Simulation summary

[r²SCAN+rVV10] Ag3ScZrTe5 (C2/m): volume per atom = 26 Å³ per atom